Simulation summary

compound  space group  case  method  remark  result
chromium(III) oxide chloride  #59  isolated sheet, 2L  r2SCAN+rVV10  -  net magnetic moment μ 1.0 Bohr magnetons per atom
Ca2 Cu3  #164  -  PBEsol  -  bulk modulus B 39 GPa
B4 Ca1 V1(11-20)  #191  7.6 Å thin film  PBEsol  -  γ_surf 2.4 J/m²
Cd4AsSe2I  I-4  -  PBEsol  -  direction-averaged hole mass mh (harmonic mean) 0.132 m₀
Ag2 Ca1 Ge2  #139  neutral Ge-on-Ag antisite defect (Ge_Ag), 25-atom simulation cell, with respect to the elemental phases  SevenNet-l3i5 (machine-learned potential)  -  E_f 0.5 eV
TiSnSb  Fddd  -  r2SCAN  -  electronic DOS in a window of about ±0.4 eV centered on the Fermi energy 0.582 states/eV per atom
ordered Hf0.5Ti0.5S2  #12  -  rVV10  -  G_VRH 26.59 GPa; Young's modulus E in the Hill approximation 65.70 GPa; Poisson's ratio (Hill) 0.235
Ge1 O8 Zr3  #42  H at the O position (H_O) (4-fold site), 1 out of 16  PBEsol  -  theoretical widest gap in the density of states around EF 3.136 eV; theoretical gap between the highest occupied and lowest unoccupied levels 0.000 eV
Fe2 Ir1(110)  #12  5.3 Å thin film  HISS  doubtful: it includes the strain energy of another functional's geometry  γ_surf 2.2 J/m²
Ag1 Au5 Ga8 Sr2  #107  -  r2SCAN  doubtful: it includes the strain energy of another functional's geometry  enthalpy of mixing ΔH_mix from the P4/mmm end members SrAg3Ga4 and SrAu3Ga4 -1.728 meV atom⁻¹
tetradymite (Bi2Te2S)  -  As at the Te position (As_Te), 1 out of 14  r2SCAN+D3(BJ)  -  unit-cell edge length a 4.239 Å; c 30.10 Å; avg. dopant–NN distance (3 neighbors) 2.791 Å; volume change per atom -1.921 %
ordered Cd2Sn0.5Ge0.5O4  #12  neutral H interstitial (H_i), periodic cell with 28 atoms  LDA  -  theoretical gap between the highest occupied and lowest unoccupied levels 0.000 eV
WMoSi3C5  R3m  Ge substituting for C (next to 1 Mo and 3 Si), 1 in 20  WC  doubtful: the average over energy may be far from the value at the Fermi level itself, and can even change the other way  electronic DOS in a window of about ±0.4 eV centered on the Fermi energy 0.382 states/eV per atom
Pb3 Se4 Sn1(010)  #12  6.4 Å thin film  PET-MAD-S 1.6 (machine-learned potential)  -  γ_surf 0.5 J/m²
Hg1 I1 In1 Te1  #156  -  r2SCAN+D3(BJ)  -  atomic volume 37 Å³ per atom
ScIn4GaN6  P3  Pb substituting for In (site 1 of 2), 1 in 12  HSE06  -  theoretical widest gap in the density of states around EF 1.395 eV; theoretical gap between the highest occupied and lowest unoccupied levels 0.000 eV
WMoCrC3  P3m1  neutral Cr vacancy, 24-atom cell  r2SCAN  doubtful: the average over energy may be far from the value at the Fermi level itself, and can even change the other way  electronic DOS in a window of about ±0.4 eV centered on the Fermi energy 0.343 states/eV per atom
In6 La1 Y2  #191  neutral native Y interstitial (Y_i), periodic cell with 27 atoms  mBEEF  -  electronic DOS in a window of about ±0.4 eV centered on the Fermi energy 0.518 states/eV per atom
Ba2 N3 Nb1(001)  #15  13.1 Å thin film  HSE06  -  γ_surf 0.7 J/m²
Bi9 La2 Sr1  #123  Mg at the Bi position (Mg_Bi) (site 2 of 4), 1 out of 18  HSE06  -  electronic DOS in a window of about ±0.4 eV centered on the Fermi energy 0.430 states/eV per atom
Ag1 La2 Si1(010)  #11  4.4 Å thin film  r2SCAN  -  mean distance to the closest neighbouring atom 2.930 Å; distance between the top and bottom atomic planes of the slab 3.579 Å; shortest interatomic contact 2.886 Å
Ir10CoAu  C2/m  -  OFR2  -  electronic DOS in a window of about ±0.4 eV centered on the Fermi energy 1.204 states/eV per atom
Pd8 Sn1  #139  -  PBEsol  without LO-TO splitting  highest-frequency Γ mode without LO–TO splitting 199 cm-1
Au1 Ca1 Ge1 Y1(110)  #216  7.5 Å thin film  LDA  -  E_vac − EF 3.2 eV